{"compound": "(10-10)-oriented V3W3Ge2 surface", "space_group": "R32, rhombohedral", "system": "3.9 Å film", "method": "DFT (PBEsol)", "calculated band gap [eV]": 0.00}